DFT results

scandium at a coherent Σ3 (111)[1-10] twin boundary in face-centered cubic copper, number of solute atoms per unit GB area = 1.51 nm⁻² by RPBE (remark: the same calculation in r2SCAN missed its lab check; the solute's site lies off the boundary plane) -> segregation energy from its most stable site in bulk Cu (negative if bound) (most stable site) 0.04 eV